{"formula": "orthorhombic CsAuBiAs", "sg": "C222_1", "xc": "r2SCAN+rVV10", "net moment [μB/atom]": 0.00}
{"formula": "tetragonal Cs2NiF5", "sg": "P4/mmm", "xc": "DFT (r2SCAN)", "net moment [μB/atom]": 0.00}
{"formula": "tetragonal ZrTa2V6", "sg": "I4_1/amd", "xc": "DFT (r2SCAN)", "net moment [μB/atom]": 0.00}
{"formula": "orthorhombic BaMnN3", "sg": "Pbcm", "xc": "DFT (r2SCAN)", "net moment [μB/atom]": 0.00}
{"formula": "tetragonal Rb2MgBr4", "sg": "I4/mmm", "xc": "DFT (r2SCAN)", "net moment [μB/atom]": 0.00}
{"formula": "orthorhombic LuAcO3", "sg": "Pnma", "xc": "DFT (r2SCAN)", "net moment [μB/atom]": 0.00}
{"formula": "hexagonal K2LiCuTe2", "sg": "P-6m2", "xc": "r2SCAN+rVV10", "net moment [μB/atom]": 0.00}
{"formula": "A15 Zr3Au", "sg": "Pm-3n", "xc": "DFT (r2SCAN)", "net moment [μB/atom]": 0.00}
{"formula": "RbCuS", "sg": "P42/m", "xc": "DFT (r2SCAN)", "net moment [μB/atom]": 0.00}
{"formula": "monoclinic LiB12C2", "sg": "Pm", "xc": "DFT (r2SCAN)", "net moment [μB/atom]": 0.00}
{"formula": "NbTe2Br6", "sg": "P-1", "xc": "r2SCAN+rVV10", "net moment [μB/atom]": 0.00}
{"formula": "orthorhombic cesium strontium bromide", "sg": "Cmcm", "xc": "optB86b-vdW", "net moment [μB/atom]": 0.00}
{"formula": "triclinic N2S6O3", "sg": "P1", "xc": "PBE+D3", "net moment [μB/atom]": 0.00}
{"formula": "orthorhombic CsCoPdF5", "sg": "Imma", "xc": "r2SCAN+rVV10", "net moment [μB/atom]": 0.38}
{"formula": "LaMgRh3Si", "sg": "P-6m2", "xc": "DFT (r2SCAN)", "net moment [μB/atom]": 0.00}
{"formula": "trigonal LiYbAlF6", "sg": "P-31c", "xc": "DFT (r2SCAN)", "net moment [μB/atom]": 0.00}
{"formula": "orthorhombic Cs2PdPt2Se4", "sg": "Fmmm", "xc": "r2SCAN+rVV10", "net moment [μB/atom]": 0.00}
{"formula": "tetragonal ScZrGe", "sg": "P4/nmm", "xc": "DFT (r2SCAN)", "net moment [μB/atom]": 0.00}
{"formula": "rhombohedral LiSc2Al3", "sg": "R-3m", "xc": "DFT (r2SCAN)", "net moment [μB/atom]": 0.00}
{"formula": "monoclinic TcRhSi2", "sg": "P2_1", "xc": "DFT (r2SCAN)", "net moment [μB/atom]": 0.00}
{"formula": "rhombohedral Ti6PbBi3", "sg": "R3m", "xc": "DFT (r2SCAN)", "net moment [μB/atom]": 0.00}
{"formula": "NiAs-type beryllium telluride", "sg": "P6_3/mmc", "xc": "DFT (r2SCAN)", "net moment [μB/atom]": 0.00}
{"formula": "triclinic CuMnTeO6", "sg": "P1", "xc": "r2SCAN+U", "net moment [μB/atom]": 0.22}
{"formula": "tetragonal In4PbBi5", "sg": "I-4", "xc": "DFT (r2SCAN)", "net moment [μB/atom]": 0.00}